ScAs (100)/Zr2Ni (110) stack | r2SCAN+rVV10 | work of separation W_sep 2.35 J/m^2 | closest atomic contact across the interface 2.73 Å | work function of ScAs minus that of Zr2Ni 0.874 eV
HfNCl on Sb2Te3 | r2SCAN+rVV10 | binding energy Eb 12.9 meV/Å^2 | interfacial distance 3.56 Å | dipole-induced potential step at the interface -0.0766 eV